First-principles data

At the DFT (r2SCAN) level, Ga<sub>5</sub>Pt<sub>3</sub>Ca<sub>2</sub> (Ibam) shows a nearest-neighbour bond length d(Pt–Ga) of 2.46 Å and a nearest-neighbour bond length d(Ca–Ga) of 3.12 Å.
At the DFT (r2SCAN) level, SrMg2Cu2Sn2 (R-3m) shows a colour parameter L* of 74, an a* value of 2, a b* (CIELAB color) of -2 and a C*<sub>ab</sub> of 3.
At the DFT (r2SCAN) level, InCuSc (P-62m) shows a cell volume per atom of 18.4 Å³ per atom.
According to r2SCAN+rVV10, MoTe2 (Pmn21) (remark: metallic, and in good metals electrons carry most of the heat) has a K/μ of 2.58, a longitudinal speed of sound of 2.84 km s⁻¹, a transverse sound velocity of 1.43 km s⁻¹, a Debye-averaged speed of sound of 1.61 km s⁻¹, a Debye temp. of 161 K and a minimal lattice thermal conductivity (k<sub>min</sub>) of 0.36 W m-1 K-1.
At the r2SCAN+rVV10 level, InLaK<sub>2</sub>I<sub>6</sub> (R3) shows a magnitude of e²qQ/h at the In site of 23.1 MHz and a highest-frequency In NQR line of 3.85 MHz.
At the DFT (r2SCAN) level, AuCu<sub>3</sub> (Pmmn) shows a Fermi-level DOS including spin-orbit effects of 0.29 per eV per atom.
According to DFT (r2SCAN), CaRb<sub>3</sub>As<sub>2</sub>O<sub>6</sub> (P-3m1) has a 2p-projected electron count per O site in the occupied bands of 5.1 and a centroid of the occupied O 2p PDOS (E<sub>F</sub> = 0) of -2.77 eV.
According to DFT (r2SCAN), Ir<sub>5</sub>Rh (P4/mmm) has an average interband ε₂ between 800 and 2500 nm of 52.
At the DFT (r2SCAN) level, Al<sub>3</sub>Cu<sub>2</sub>NiTi<sub>2</sub>Hf (Amm2) shows an unscreened plasma frequency of 2.44 eV, an rms band velocity at the Fermi level of 2.91 ×10⁵ m/s, a ρλ of 25.5 ×10⁻¹⁶ Ω m², a smallest principal plasma frequency of 1.66 eV, a maximum plasma frequency of 3.49 eV and a product of bulk resistivity and mean free path (ρ<sub>0λ</sub>) along the optimal axis of 12.9 ×10⁻¹⁶ Ω m².
According to DFT (r2SCAN), CeLi<sub>2</sub>TeO<sub>6</sub> (R-3) has a V<sub>zz</sub>(Te) of 0.55 ×10²¹ V/m², a η<sub>Q</sub>(Te) of 0.00, a V<sub>zz</sub>(O) of 10.6 ×10²¹ V/m², a η<sub>Q</sub>(O) of 0.12, a magnitude of e²qQ/h at the O site of 6.57 MHz and a highest-frequency O NQR line of 1.97 MHz.
At the r2SCAN+U level, NiV2(NH3)2O6 (Pnma) shows a nearest-neighbour bond length d(N–H) of 1.02 Å, a nearest-neighbour bond length d(V–O) of 1.64 Å and a nearest-neighbour bond length d(Ni–N) of 2.06 Å.
At the DFT (r2SCAN) level, PtPd<sub>2</sub>LaSi (P4mm) shows an interband ε<sub>2</sub> at 0.5 eV of 65, an interband ε<sub>2</sub> at 0.75 eV of 36, an interband ε<sub>2</sub> at 1 eV of 26, an interband ε<sub>2</sub> at 1.25 eV of 26, an interband ε<sub>2</sub> at 1.5 eV of 22 and an interband ε<sub>2</sub> at 2 eV of 13.